Calculated properties

monoclinic NaLi3Mn2Br4Cl4 (No. 6) / DFT (LDA) (remark: doubtful: it includes the strain energy of another functional's geometry) / ΔH_mix relative to Li2MnBr2Cl2 (Pmm2) and Na2MnBr2Cl2 (Pmm2) -0.762 meV atom⁻¹